{"compound": "non-crystalline WO3", "system": "reaction W-O + NH3 → W-NH2 + H-O of one molecule with one W-O bond, at one 1.94 Å bond picked for a low transition state, with the attacked W bonded to 5 O, and the leaving O to 2 W at an angle of 105° to the bond", "method": "r2SCAN on r2SCAN+rVV10 geometries", "remark": "barely checked against measurements; a learned potential made the glass; other bonds change too; its cells are open ones, with large voids; probably about 0.2 eV too low, to judge by coupled cluster on molecules; the search is unsure in glasses with a metal; counted from a lower form of the glass", "transition-state energy relative to the gas-phase molecule and pristine glass [eV]": -0.48}
{"compound": "non-crystalline GeS2", "system": "reaction Ge-S + HCl → Ge-Cl + H-S of one molecule with one Ge-S bond, at one 2.34 Å bond picked for a low transition state, with the attacked Ge bonded to 2 S, and the leaving S to 2 Ge at an angle of 83° to the bond", "method": "r2SCAN+rVV10", "remark": "barely checked against measurements; a learned potential made the glass; probably about 0.2 eV too low, to judge by coupled cluster on molecules", "transition-state energy relative to the gas-phase molecule and pristine glass [eV]": 0.10, "activation energy E_a from the lowest-energy pre-reaction state at the bond [eV]": 0.19}
{"compound": "non-crystalline Al2SiO5", "system": "reaction Al-O + HBr → Al-Br + H-O of one molecule with one Al-O bond, at one 1.81 Å bond picked as typical, with the attacked Al bonded to 4 O, and the leaving O to 3 Al at angles of 110° and 115° to the bond", "method": "rev-vdW-DF2 on r2SCAN+rVV10 geometries", "remark": "barely checked against measurements; a learned potential made the glass; other bonds change too; probably about 0.2 eV too low, to judge by coupled cluster on molecules; the search is unsure in glasses with a metal; the attacked bond doesn't fully break", "transition-state energy relative to the gas-phase molecule and pristine glass [eV]": 2.98, "activation energy E_a from the lowest-energy pre-reaction state at the bond [eV]": 0.95}
{"compound": "amorphous SiO2 surface with an F coverage of 4.1 nm⁻²", "system": "etch step (*O)2SiF2 + Cl(g) → (*O)SiClF2 + *O• (Cl• breaking the Si-O back bond, from the Si side), at a site where one Si atom starts bonded to F at 1.56, F at 1.58, O at 1.60, O at 1.61 Å, 1.45 nm² cell", "method": "HSE06-D3(BJ)//r2SCAN+rVV10", "remark": "this method missed its lab check on barriers; a lower path may exist; one patch of a glass that a learned potential made; one site of one small amorphous model; semilocal DFT tends to lower or remove radicals' barriers; the surface is metastable, as it has a lower form; without the halogen atom's spin-orbit coupling", "energy of the transition state relative to the isolated reactants [eV]": 1.63}